Q: What does r2SCAN+rVV10 give for Rb2CuBr5 [I4mm]?
A: The electron effective mass is 2.30 mₑ.

Task: estimate the DFT-r2SCAN result for HgCd2NpO6 (mercury cadmium neptunium oxide) [No. 146].
Answer: electron effective mass 2.10 mₑ

Q: What does r2SCAN+rVV10 give for CsKAu4P2 [I-4m2]?
A: The electron effective mass is 0.22 mₑ.

Task: estimate the DFT-r2SCAN result for GeMg3N4Sr [No. 8].
Answer: electron effective mass 0.28 mₑ

Q: What does DFT-r2SCAN give for GeMoO8Y2 [No. 82]?
A: The electron effective mass is 3.70 mₑ.

Q: What does r2SCAN+rVV10 give for Cs6IBr5 [C2/m]?
A: The electron effective mass is 0.38 mₑ.

Q: What does r2SCAN+rVV10 give for KCaBiCl6 (potassium calcium bismuth chloride) [No. 163]?
A: The electron effective mass is 3.00 mₑ.

Task: estimate the r2SCAN+rVV10 result for C12H8S4 [No. 2].
Answer: electron effective mass 1.30 mₑ

Task: estimate the r2SCAN+rVV10 result for C16H11N5S2 [P-1].
Answer: electron effective mass 2.90 mₑ

Q: What does DFT-r2SCAN give for LiLa4CuO8 (lithium lanthanum copper oxide) [No. 65]?
A: The electron effective mass is 3.00 mₑ.

Q: What does r2SCAN+rVV10 give for SrLuCuTe3 [Cmcm]?
A: The electron effective mass is 0.48 mₑ.

Q: What does r2SCAN+rVV10 give for CsK2TaPo4 [I-42m]?
A: The electron effective mass is 0.84 mₑ.

Q: What does r2SCAN+rVV10 give for KCuIrBr6 (potassium copper iridium bromide) [No. 5]?
A: The electron effective mass is 7.40 mₑ.

Q: What does r2SCAN+rVV10 give for BiPaTe4 (bismuth protactinium telluride) [No. 10]?
A: The electron effective mass is 4.30 mₑ.

Q: What does DFT-r2SCAN give for La5Re2O12 (lanthanum rhenium oxide) [No. 12]?
A: The electron effective mass is 5.50 mₑ.

Task: estimate the r2SCAN+U result for TiVMoO6 (titanium vanadium molybdenum oxide) [No. 102].
Answer: electron effective mass 2.70 mₑ